First-principles data

We ran HSE06@PBE on a sheet of InGaSSe [R3m] (3 monolayers) (remark: doubtful) and found that its electron affinity is 3.79 eV.